r²SCAN ΔSCF on r²SCAN+rVV10 geometries run on (0001) face of ruthenium with 25% of its hcp hollows filled by oxygen in a 2×2 superstructure, N atom (in C3H9AlN; bonded to 3 C and Al) of reacted AlH3(NMe3) (split into C3H11AlN (on O and Ru) and H (on Ru)), coverage = 0.99/nm2 (remark: not checked against measurements; other products may be lower) finished: initial-state part of the N 1s shift (relative to N bonded to 3 C and Al in gaseous AlH3(NMe3), after adding the adsorbate-free surface's work function) = 1.84 eV
r²SCAN ΔSCF on r²SCAN+rVV10 geometries run on clean Mo(110), N atom (bonded to 2 C and Ta; one of 2 alike) of intact adsorbed Ta(NMe2)5, coverage = 0.89/nm2 (remark: not checked against measurements; partly dissociated, with a bond stretched by over 18%; at best metastable, as a reacted form is lower) finished: initial-state part of the N 1s shift (relative to N bonded to 2 C and Ta in gaseous Ta(NMe2)5, 1.45, 1.45 and 1.98 Å from its heavy neighbours, after adding the adsorbate-free surface's work function) = 1.05 eV
r²SCAN ΔSCF on r²SCAN+rVV10 geometries run on bare RuAl(110), N atom (bonded to 2 C and Si, and to Ru of the surface; one of 2 alike) of intact adsorbed SiH(NMe2)3, coverage 1.00 per nm² (remark: not checked against measurements; at best metastable, as a reacted form is lower) finished: initial-state part of the N 1s shift (relative to N bonded to 2 C and Si in gaseous SiH(NMe2)3, after adding the adsorbate-free surface's work function) = 3.02 eV
r²SCAN ΔSCF on r²SCAN+rVV10 geometries run on clean (010) face of orthorhombic NiSi (Pnma, shortest axis b), N atom (bonded to 3 C and Al) of intact adsorbed AlH3(NMe3), coverage = 0.89/nm2 (remark: not checked against measurements; the thin slab distorts; the surface is metastable, as it has a lower form; at best metastable, as a reacted form is lower) finished: initial-state part of the N 1s shift (relative to N bonded to 3 C and Al in gaseous AlH3(NMe3), after adding the adsorbate-free surface's work function) = 2.06 eV
PBEsol ΔSCF on HSE06 geometries run on commensurately strained Al0.25Ga0.75N on (0001) GaN, N atom (bonded to 1 Al at 1.89 Å and 3 Ga at 1.95 Å; 5.1 Å from the defect's centre; 4.2 Å into the Al0.25Ga0.75N from the interface at the N face (000-1) of GaN) at an N vacancy (charge 0; spin moment 1 μB; 0.9 Å into the GaN from the interface at the N face (000-1) of GaN) in a stack (remark: atoms' shifts narrowly missed their lab check; one small model of the interface; the alloy is an ordered stand-in) finished: N 1s initial-state shift referenced to the same atom without the defect = 0.07 eV, contribution of final-state screening to the nitrogen 1s XPS shift compared with the same atom without the defect = -0.02 eV
r²SCAN ΔSCF on r²SCAN+rVV10 geometries run on H-covered Si(100)-p(2×1) with all dimers doubly occupied (one H per dimer Si), N atom (in N2, which has no bond to the surface; bonded to N; one of 2 alike) of reacted N2O (split into N2 (with no bond to the surface) and O (on Si)), coverage = 0.85/nm2 (remark: not checked against measurements; other products may be lower) finished: N 1s BE shift due to initial-state effects (reference: N attached to one N in an isolated N2O molecule) = 0.11 eV
PBEsol ΔSCF on HSE06 geometries run on SiO2/Si3N4 interface, N atom (bonded to 1 H at 1.01 Å and 2 Si at 1.71 to 1.75 Å; 5.1 Å from the defect's centre; 2.9 Å into the amorphous Si3N4 from the interface) at an N vacancy (charge 0; spin moment 1 μB; 5.8 Å into the amorphous Si3N4 from the interface) in a stack (remark: atoms' shifts narrowly missed their lab check; one small model of the interface; atoms move off their sites) finished: N 1s initial-state shift referenced to the same atom without the defect = 0.15 eV, contribution of final-state screening to the nitrogen 1s XPS shift compared with the same atom without the defect = -0.05 eV
r²SCAN ΔSCF on r²SCAN+rVV10 geometries run on TiN(100) (clean surface), N atom (in C3H8N; bonded to 2 C, and to Ti of the surface) of the adsorbed product of the step Hf(NEtMe)4 → Hf(NEtMe)3* + NEtMe*, coverage = 0.86/nm2 (remark: not checked against measurements; the product may have lower forms) finished: initial-state part of the N 1s shift (relative to N bonded to 2 C and Hf in gaseous Hf(NEtMe)4, after adding the adsorbate-free surface's work function) = -0.10 eV
r²SCAN ΔSCF on r²SCAN+rVV10 geometries run on clean W(110), N atom (in C8H22MoN4; bonded to 2 C and Mo) of reacted Mo(NMe2)4 (split into C8H22MoN4 (on W) and 2 × H (on W)), coverage = 0.88/nm2 (remark: not checked against measurements; other products may be lower) finished: initial-state part of the N 1s shift (relative to N bonded to 2 C and Mo in gaseous Mo(NMe2)4, after adding the adsorbate-free surface's work function) = 1.20 eV
r²SCAN ΔSCF run on beta-Si3N4 (space group P63/m, hexagonal), B-C pair (B_Si–C_N), charge +2, on the N site with 3 Si at 1.73 Å, atom: N with 1 C at 1.35 Å and 2 Si at 1.87 to 1.89 Å, 1.3 Å from the defect (remark: such values missed their lab check) finished: initial-state N 1s binding-energy shift with respect to the corresponding site in the pristine crystal = 3.60 eV
r²SCAN ΔSCF on r²SCAN+rVV10 geometries run on α-cristobalite SiO2(101) with 4.9 Q³ silanols/nm², N atom (in C6H19N3Sb; bonded to 2 C and Sb; accepting an H bond from O) of reacted Sb(NMe2)3 (turned into C6H19N3Sb (with H from the slab, on O)), coverage = 0.61/nm2 (remark: not checked against measurements; other products may be lower) finished: initial-state part of the N 1s shift (relative to N bonded to 2 C and Sb in gaseous Sb(NMe2)3) = 1.32 eV
PBEsol ΔSCF on HSE06 geometries run on Si3N4 on Si(001), N atom (bonded to 4 Si at 1.78 to 1.98 Å; 3.0 Å from the defect's centre; 1.8 Å into the amorphous Si3N4 from the interface) at an N vacancy (charge 0; spin moment 1 μB; 3.3 Å into the amorphous Si3N4 from the interface) in a stack (remark: atoms' shifts narrowly missed their lab check; one small model of the interface) finished: N 1s initial-state shift referenced to the same atom without the defect = 0.02 eV, contribution of final-state screening to the nitrogen 1s XPS shift compared with the same atom without the defect = -0.16 eV
r²SCAN ΔSCF on r²SCAN+rVV10 geometries run on bare Al(111), N atom (bonded to 2 C and Si, and to Al of the surface) of intact adsorbed SiMe3(NMe2), coverage 0.91 per nm² (remark: not checked against measurements) finished: initial-state contribution to the N 1s core-level shift relative to N bonded to 2 C and Si in gas-phase SiMe3(NMe2), with the work function of the adsorbate-free surface added = 2.79 eV
r²SCAN ΔSCF on r²SCAN+rVV10 geometries run on bare AlN(10-10), surface N atom (bonded to 3 Al, and to W of the adsorbate; 0.1 Å above the adsorbate-free surface's top heavy atom) beside intact adsorbed WF6, coverage 1.08 per nm² (remark: its lab check passed, but had no case like this; partly dissociated, with a bond stretched by over 18%; at best metastable, as a reacted form is lower) finished: initial-state part of BE(N 1s) − BE(substrate N 1s) = 1.95 eV
r²SCAN ΔSCF run on zinc-blende Si0.5Ge0.5, N-for-Si substitution (N_Si), an ordered alloy, charge +1, atom: N with 4 Ge at 2.12 to 2.13 Å, part of the defect (remark: such values missed their lab check; the reference defect: metastable, as the same atoms form a lower defect; one k-point can split like atoms by about 0.3 eV) finished: N 1s BE shift due to initial-state effects, relative to the N-on-Si defect at q = -1 = 2.22 eV
r²SCAN ΔSCF on r²SCAN+rVV10 geometries run on Ir(111) with a quarter monolayer of O adsorbed at fcc hollows in a (2×2) pattern, N atom (in C6H19N3Si; bonded to 2 C and Si) of reacted SiH(NMe2)3 (rearranged), coverage = 0.98/nm2 (remark: not checked against measurements; other products may be lower) finished: initial-state part of the N 1s shift (relative to N bonded to 2 C and Si in gaseous SiH(NMe2)3, after adding the adsorbate-free surface's work function) = 2.62 eV